Computed values

Q: What does r²SCAN+rVV10 give for Sc-doped m-HfO2 (P21/c), 6.25 cat% Sc, with 1.56% compensating O vacancies (coherent with the (001) plane of the polar phase at -3% biaxial strain, in its own most stable orientation, one SQS supercell (Hf30Sc2O63))?
A: The unit-cell angle β is 97.7 deg, the crystal volume per cation-sublattice site is 32.87 Å^3 and the average in-plane stress (positive = tensile, negative = compressive) is -14.7 GPa.

Q: What does r²SCAN+rVV10 give for Sc-doped m-Hf0.75Zr0.25O2 (P21/c), 6.25 cat% Sc, with 1.56% compensating O vacancies (fully relaxed Hf23Zr7Sc2O63 supercell, one special quasi-random structure)?
A: The unit-cell angle β is 99.3 deg and the crystal volume per cation-sublattice site is 34.43 Å^3.